Simulation summary

Task: estimate the DFT (PBE) result for Al2AsSb in R3m (+3% uniaxial strain along [11-20]).
Answer: V/N 27.2 Å3/atom

Q: What does DFT (r2SCAN) give for BiCuSeO in P4/nmm (at 10 GPa) (remark: without LO-TO splitting)?
A: The highest phonon wavenumber at q = 0 (without LO–TO splitting) is 464 cm^-1.

Task: estimate the rev-vdW-DF2 result for Ge3Cl8 in P2_1/c, #14 (+1.6% uniaxial strain along [010], other dimensions held) (remark: doubtful).
Answer: electron effective mass 1.47 m0

Task: estimate the PET-OMat-S (machine-learned potential) result for corundum-type Ti2O3 in R-3c (-0.5% uniaxial strain along [11-20]).
Answer: total energy per atom referenced to zero strain 0.127 meV atom⁻¹ and uniaxial stress (tension positive) -0.871 GPa

Task: estimate the DFT (PBEsol) result for TiSi6C7 in R3m, #160 (+0.75% uniaxial strain along [0001]).
Answer: reciprocal of the direction-averaged inverse hole effective mass 0.805 m0, total energy per atom referenced to zero strain 0.861 meV atom⁻¹ and uniaxial stress (tension positive) 3.510 GPa

Task: estimate the DFT (LDA) result for SnZnO2 in P4mm, #99.
Answer: formation enthalpy -1.33 eV per atom

Task: estimate the GW (G0W0@PBE) result for LiInPCl in R3m, #160 (at 8 GPa).
Answer: calculated lowest direct band-gap energy E_dir 2.010 eV

Q: What does HSE03 give for MgHgZnO3 in P3m1?
A: The calculated energy gap is 0.80 eV.

Task: estimate the LDA (VWN) result for HfTi3N4 in C2/m.
Answer: density of electronic states g(E) within roughly 0.2 eV on either side of the Fermi level 0.420 states/eV per atom

Task: estimate the PET-MAD-S 1.6 (machine-learned potential) result for In2Ga2As3Sb in Pm, #6.
Answer: G_VRH 29.92 GPa and VRH Young's modulus 75.79 GPa

Q: What does DFT (PBEsol) give for Fe3AlH in Pm-3m?
A: The volumetric mass density is 6.761 g cm⁻³, the average distance from each atom to its closest neighbor is 1.968 Å, the a is 3.635 Å and the mean bond length between the H site and its 6 nearest neighbours is 1.817 Å.

Task: estimate the DFT (PBEsol) result for Si2GeSn in P-4m2 (-2% biaxial strain in the (001) plane).
Answer: total energy per atom referenced to zero strain 7.725 meV atom⁻¹ and half-trace of the in-plane stress tensor (compression negative) -2.597 GPa

Q: What does DFT (PBEsol) give for NbC in Fm-3m (on the lattice of HfC)?
A: The density of electronic states g(E) within roughly 0.2 eV on either side of the Fermi level is 0.411 states/eV per atom and the average v_F is 7.445 10⁵ m/s.

Q: What does HSE06@PBE give for YAl3N4 in P3m1, #156?
A: The calculated lowest direct band-gap energy E_dir is 3.883 eV.

Q: What does PET-OMat-S (machine-learned potential) give for TiSiC2 in P6_3mc, #186?
A: The lowest zone-center optical phonon frequency (negative if imaginary) is 86.72 cm^-1.

Q: What does DFT (LDA) give for CdNiO2 in R-3m, #166?
A: The net magnetic moment μ is 0.49 μB/atom.